Calculated properties

Task: estimate the HSE06 result for interstitial nitrogen near the interface between amorphous Al$_{2}$O$_{3}$ and the underlying amorphous InGaZnO$_{4}$ (1.1 Å into the amorphous InGaZnO4 from interface 1, bonded to 1 Ga + 2 O at charge +3, bonded to 1 Al + 1 Ga + 1 O + 1 Zn at charge -1) (remark: one site in one model; the glass itself may hold the carrier; a lower electronic state wasn't relaxed; this method missed its lab check).
Answer: trap energy E$_{T}$ − E$_{V}$ for the +1/0 transition, with respect to the a-InGaZnO$_{4}$ valence band 2.31 eV, conduction band minimum of amorphous InGaZnO$_{4}$ minus the (+1/0) charge transition level 0.32 eV, trap energy E$_{T}$ − E$_{V}$ for the +1/0 transition, with respect to the a-Al$_{2}$O$_{3}$ valence band 1.91 eV and conduction band minimum of amorphous Al$_{2}$O$_{3}$ minus the (+1/0) charge transition level 3.53 eV